Calculated properties

DD-PBE0 run on interstitial H in amorphous InGaZnO4 (cooled at 3 K/ps), 168-atom sample no. 7, Fermi level at the conduction band minimum, against ½H2 (remark: a learned potential made the glass; the activation energy is too high, to judge by measurements) finished: lowest formation energy plus long-range migration barrier (charge +1) = 0.79 eV